Calculated properties

r2SCAN+U fit to orders, mean field gives F3 Mn1 [P6/m] a mean-field Curie temperature by the fit to orders of 264 K.

r2SCAN gives KLiMn2As2 [P4/nmm] a theoretical least direct gap of 1.34 eV.

PBE predicts that Ca1 Cs1 Ge1 Se3 [Cm] has a volume of 34.0 Å³/atom.

r2SCAN gives InVMoO7 [R3m] a density of 2.94 g/cm³, an energy above competing phases of 24 meV/atom and a cohesive energy of 5.43 eV/atom.

r2SCAN gives Fe1 Mn1 Pt2 [I4/mmm] a largest atomic moment of 3.97 μB, a magnetisation of 0.11 T, a size of the spin polarisation at Fermi level of 28 % and a lead of parallel spins over the best other order of -138.3 meV per magnetic atom.

r2SCAN gives Na2 P1 Pt1 [Cmcm] a magnetic moment of 0.00 μB/atom.

rev-vdW-DF2 gives Cl4 Tl1 Zn1 [P-3] a density of 4.37 g/cm³ and an energy above competing phases of 25 meV/atom.

r2SCAN+rVV10 predicts that TaNbB2O8 [I-4m2] has a volume of 8.8 Å³/atom.

r2SCAN+rVV10 predicts that B1 Na1 O2 [P21/c] has a formation energy of -2.42 eV/atom. In experiments on B1 Na1 O2 (R-3c), the formation enthalpy is -977 kJ/mol, or -2.53 eV/atom (298.15 K).

r2SCAN+rVV10 predicts that Fe1 Ta1 Te3 [P21/m] has a magnetic moment of 0.00 μB/atom.

r2SCAN predicts that Cs2KAlP2 [Ibam] has a magnetic moment of 0.00 μB/atom.

HSE06 predicts that H1 K1 Mn1 O1 [Pca21] has a theoretical band gap of 3.46 eV.